First-principles data

Within r2SCAN meta-GGA, Al2 Ba6 Ga10 O25 (C2) is found to have a compression modulus of 73 GPa. Within r2SCAN meta-GGA, Gd2 H2 K1 S2 (I4/mmm) is found to have a compression modulus of 55 GPa. Within r2SCAN meta-GGA, the zirconium platinum nitride Zr3Pt2N2 (P63/mmc) is found to have a compression modulus of 197 GPa. Within r2SCAN meta-GGA, the nickel nitride Ni8N (Pmma) is found to have a compression modulus of 209 GPa. the Ti-Ta-Al compound TiTaAl2 (P4/mmm) was studied in r2SCAN meta-GGA, where its compression modulus equals 145 GPa. F1 Li1 N3 Sr2 Ta1 (Pbca) was studied in r2SCAN meta-GGA, where its compression modulus equals 86 GPa. CdF2·H2O (P21) was studied in r2SCAN+rVV10, where its compression modulus equals 46 GPa. Within DFT (PBEsol), the barium titanium nitride BaTiN2 (P4/nmm) is found to have a compression modulus of 114 GPa. Within r2SCAN meta-GGA, the Sc-Zr-Nb-Al compound ScZrNbAl3 (R3m) is found to have a compression modulus of 111 GPa. the magnesium boride Mg3B4 (P63/mmc) was studied in r2SCAN meta-GGA, where its compression modulus equals 112 GPa. Within r2SCAN meta-GGA, Ba3 Nb1 O13 Sc4 Sr2 (P4/mmm) is found to have a compression modulus of 131 GPa. Within r2SCAN+rVV10, AgMgBeAlTe4 (P3m1) is found to have a compression modulus of 47 GPa. Within r2SCAN meta-GGA, the niobium gallium aluminum germanide NbGaAlGe (I-4m2) is found to have a compression modulus of 134 GPa. Within r2SCAN meta-GGA, C32 Ca6 F7 (R3) is found to have a compression modulus of 98 GPa. the calcium gallium iodide CaGaI3 (Pnma) was studied in r2SCAN meta-GGA, where its compression modulus equals 9 GPa. Within r2SCAN meta-GGA, Ni2AlSi2 (P-3m1) is found to have a compression modulus of 170 GPa.